amorphous SiO2 with 4.1 F per nm², etch step (*O)2SiF2 + CF3(g) → (*O)SiF2• + *OCF3 (CF3• breaking the Si-O back bond, from the O side; once the site has reacted with 1 HF), at a site where one Si atom starts bonded to F at 1.56, F at 1.57, O at 1.60, O at 1.60 Å, 1.45 nm² cell / transition-state theory on HSE06-D3(BJ)//r2SCAN+rVV10 (remark: this method missed its lab check on barriers; a structure isn't fully relaxed; one patch of a glass that a learned potential made; one site of one small amorphous model; semilocal DFT tends to lower or remove radicals' barriers; the surface is metastable, as it has a lower form) / log10 of the rate per empty site in s⁻¹ for gas-phase reactant at 1 Torr crossing the barrier at 25 °C: -59.0 / log10 of the rate per empty site in s⁻¹ for gas-phase reactant at 1 Torr crossing the barrier at 250 °C: -33.0 / log10 of the rate per empty site in s⁻¹ for gas-phase reactant at 1 Torr crossing the barrier at 600 °C: -18.9